DFT results

Within PW91, ZrSiC2 (P3m1) (+2.4% uniaxial strain along [11-20], other dimensions held) (remark: doubtful) is found to have an average electron effective mass of 0.29 m₀.